When Cr2MnBaO8 (P-3m1) is calculated with r2SCAN+U, the electrons per atom (filled shells, O 2p) is 4.8 and the band centre from the valence band top (filled shells, O 2p) is -3.32 eV.
We ran r²SCAN on Co2CaAs2 (I4/mmm) and found that its electrons per atom (filled shells, Co 3d) is 8.0, its band centre from the Fermi level (filled shells, Co 3d) is -1.93 eV, its electrons per atom (filled shells, As 4s) is 1.7, its band centre from the Fermi level (filled shells, As 4s) is -12.17 eV, its electrons per atom (filled shells, As 4p) is 4.0 and its band centre from the Fermi level (filled shells, As 4p) is -4.47 eV.
We ran r²SCAN on Pd19Ge12 (C2) and found that its electrons per atom (filled shells, Pd 4d) is 9.3, its band centre from the Fermi level (filled shells, Pd 4d) is -3.54 eV, its electrons per atom (filled shells, Ge 4s) is 1.5, its band centre from the Fermi level (filled shells, Ge 4s) is -9.21 eV, its electrons per atom (filled shells, Ge 4p) is 2.7 and its band centre from the Fermi level (filled shells, Ge 4p) is -3.99 eV.
We ran r2SCAN+rVV10 on C14H13BrClN3O3 (P-1) and found that its electrons per atom (filled shells, N 2p) is 3.4, its band centre from the valence band top (filled shells, N 2p) is -4.91 eV, its electrons per atom (filled shells, Br 4p) is 5.0, its band centre from the valence band top (filled shells, Br 4p) is -2.51 eV, its electrons per atom (filled shells, Cl 3p) is 5.1 and its band centre from the valence band top (filled shells, Cl 3p) is -3.29 eV.
We ran r2SCAN+rVV10 on HgLaKBr6 (P-31c) and found that its electrons per atom (filled shells, K 3p) is 6.0, its band centre from the valence band top (filled shells, K 3p) is -11.74 eV, its electrons per atom (filled shells, La 5d) is 1.6, its electrons per atom (filled shells, La 4f) is 0.2, its band centre from the valence band top (filled shells, La 4f) is -0.73 eV and its electrons per atom (filled shells, Hg 5d) is 10.
We ran r2SCAN+U on Pu2O9As2 (C2221) and found that its electrons per atom (filled shells, As 4p) is 1.1, its band centre from the valence band top (filled shells, As 4p) is -5.44 eV, its electrons per atom (filled shells, O 2p) is 4.8 and its band centre from the valence band top (filled shells, O 2p) is -2.98 eV.
We ran r2SCAN+rVV10 on Sn3Sb (C222) and found that its electrons per atom (filled shells, Sb 5p) is 3.2 and its band centre from the Fermi level (filled shells, Sb 5p) is -3.18 eV.
We ran r²SCAN on Y6Mg23 (Fm-3m) and found that its electrons per atom (filled shells, Y 4d) is 2.5 and its band centre from the Fermi level (filled shells, Y 4d) is -1.08 eV.
When C9H14N2O2S (P-1) is calculated with r2SCAN+rVV10, the electrons per atom (filled shells, C 2p) is 2.7, the band centre from the valence band top (filled shells, C 2p) is -5.32 eV, the electrons per atom (filled shells, H 1s) is 0.7, the band centre from the valence band top (filled shells, H 1s) is -5.56 eV, the electrons per atom (filled shells, O 2p) is 4.5 and the band centre from the valence band top (filled shells, O 2p) is -4.25 eV.
When C16H15N3O2 (Cc) is calculated with r2SCAN+rVV10, the electrons per atom (filled shells, N 2p) is 3.1 and the band centre from the valence band top (filled shells, N 2p) is -4.88 eV.
When VAuGa (C2/m) is calculated with r²SCAN, the electrons per atom (filled shells, Ga 4p) is 2.4 and the band centre from the Fermi level (filled shells, Ga 4p) is -3.85 eV.
When C9H9Br3N2O3 (P-1) is calculated with r2SCAN+rVV10, the electrons per atom (filled shells, C 2p) is 2.5, the band centre from the valence band top (filled shells, C 2p) is -5.50 eV, the electrons per atom (filled shells, H 1s) is 0.6, the band centre from the valence band top (filled shells, H 1s) is -5.91 eV, the electrons per atom (filled shells, O 2p) is 4.5 and the band centre from the valence band top (filled shells, O 2p) is -3.96 eV.
We ran r2SCAN+U on Mo(S2O5)(SO4) (Cc) and found that its electrons per atom (filled shells, Mo 4d) is 3.7, its band centre from the valence band top (filled shells, Mo 4d) is -3.71 eV, its electrons per atom (filled shells, S 3p) is 1.8, its band centre from the valence band top (filled shells, S 3p) is -5.85 eV, its electrons per atom (filled shells, O 2p) is 4.7 and its band centre from the valence band top (filled shells, O 2p) is -3.74 eV.
When SnPd8Mg2 (C2/m) is calculated with r²SCAN, the electrons per atom (filled shells, Pd 4d) is 9.5, the band centre from the Fermi level (filled shells, Pd 4d) is -2.69 eV, the electrons per atom (filled shells, Sn 5s) is 1.3, the band centre from the Fermi level (filled shells, Sn 5s) is -8.14 eV, the electrons per atom (filled shells, Sn 5p) is 2.5 and the band centre from the Fermi level (filled shells, Sn 5p) is -4.08 eV.
When In4MnCaS8 (R3m) is calculated with r²SCAN, the electrons per atom (filled shells, Mn 3d) is 5.2, the band centre from the Fermi level (filled shells, Mn 3d) is -2.74 eV, the electrons per atom (filled shells, In 5s) is 0.9, the band centre from the Fermi level (filled shells, In 5s) is -6.74 eV, the electrons per atom (filled shells, In 5p) is 1.5 and the electrons per atom (filled shells, S 3p) is 4.8.
We ran r²SCAN on Co2CaSi2 (I4/mmm) and found that its electrons per atom (filled shells, Co 3d) is 8.1, its band centre from the Fermi level (filled shells, Co 3d) is -2.03 eV, its electrons per atom (filled shells, Si 3p) is 3.2 and its band centre from the Fermi level (filled shells, Si 3p) is -3.45 eV.
We ran r²SCAN on Zn3Ir3Mg2 (Amm2) and found that its electrons per atom (filled shells, Ir 5d) is 8.6, its band centre from the Fermi level (filled shells, Ir 5d) is -2.07 eV, its electrons per atom (filled shells, Zn 3d) is 10 and its band centre from the Fermi level (filled shells, Zn 3d) is -6.92 eV.
We ran r²SCAN on ZrSr3Na2O6 (C2/m) and found that its electrons per atom (filled shells, Zr 4d) is 1.8, its band centre from the valence band top (filled shells, Zr 4d) is -1.99 eV, its electrons per atom (filled shells, O 2p) is 5.2 and its band centre from the valence band top (filled shells, O 2p) is -1.07 eV.
When Ac2ScMoO6 (P21/c) is calculated with r2SCAN+U, the electrons per atom (filled shells, Sc 3d) is 1.2, the band centre from the valence band top (filled shells, Sc 3d) is -4.00 eV, the electrons per atom (filled shells, Ac 6d) is 1.1, the band centre from the valence band top (filled shells, Ac 6d) is -3.95 eV, the electrons per atom (filled shells, Ac 5f) is 0.4 and the band centre from the valence band top (filled shells, Ac 5f) is -3.41 eV.
When U2Cs3Ge2O11 (P21/c) is calculated with r2SCAN+U, the electrons per atom (filled shells, Ge 4s) is 0.6, the band centre from the valence band top (filled shells, Ge 4s) is -7.92 eV, the electrons per atom (filled shells, Ge 4p) is 1.0, the band centre from the valence band top (filled shells, Ge 4p) is -4.85 eV, the electrons per atom (filled shells, O 2p) is 4.8 and the band centre from the valence band top (filled shells, O 2p) is -3.05 eV.
When InIr2Si (P2/m) is calculated with r²SCAN, the electrons per atom (filled shells, Si 3p) is 2.7 and the band centre from the Fermi level (filled shells, Si 3p) is -5.87 eV.
We ran r2SCAN+U on NpRb2Br4F2 (C2/m) and found that its electrons per atom (filled shells, Rb 4p) is 6.0, its band centre from the valence band top (filled shells, Rb 4p) is -9.62 eV, its electrons per atom (filled shells, Np 6d) is 1.5, its band centre from the valence band top (filled shells, Np 6d) is -3.02 eV, its electrons per atom (filled shells, Np 5f) is 3.7 and its band centre from the valence band top (filled shells, Np 5f) is -1.20 eV.
When FeBiSe (P21/c) is calculated with r²SCAN, the electrons per atom (filled shells, Bi 6s) is 1.9, the band centre from the Fermi level (filled shells, Bi 6s) is -11.23 eV, the electrons per atom (filled shells, Bi 6p) is 3.1, the band centre from the Fermi level (filled shells, Bi 6p) is -3.24 eV, the electrons per atom (filled shells, Fe 3d) is 6.7 and the band centre from the Fermi level (filled shells, Fe 3d) is -2.93 eV.
We ran r2SCAN+rVV10 on MgZnTe2 (Pnma) and found that its electrons per atom (filled shells, Zn 3d) is 10, its band centre from the valence band top (filled shells, Zn 3d) is -6.58 eV, its electrons per atom (filled shells, Te 5s) is 1.9, its band centre from the valence band top (filled shells, Te 5s) is -10.52 eV, its electrons per atom (filled shells, Te 5p) is 5.2 and its band centre from the valence band top (filled shells, Te 5p) is -1.82 eV.